First-principles data

At the HISS+SOC level, TiAl2Si (I4/mmm) shows a DOS near EF (about ±0.2 eV) of 0.314 states/eV per atom and an avg. Fermi velocity vF of 4.770 10⁵ m/s.
According to MN15-L, Ga2Al2N3As (P3m1) (pressurized to 5 GPa) has a DOS near EF (about ±0.2 eV) of 0.131 states/eV per atom.
According to WC, Mg2TeF2 (I4/mmm) has a DOS near EF (about ±0.2 eV) of 0.124 states/eV per atom.
According to rVV10, Zr3S4Te2 (P-3m1) (pressurized to 6 GPa) has a DOS near EF (about ±0.2 eV) of 0.291 states/eV per atom.